Calculated properties

## wurtzite gallium mononitride, substitutional Rh on the Ga site, charge state +2
hybrid DFT (HSE06) results
remark: from a small supercell, whose images affect the defect strongly
rhodium–nitrogen distance for the 3 closest nitrogen neighbors: 1.91 Å
stretching force constant between rhodium and each of its 3 nearest nitrogen atoms: 11.2 eV/Å²
Rh–N distance (4th nearest N atom): 1.94 Å
Rh–N stretching force constant for the 4th nearest N atom: 10.4 eV/Å²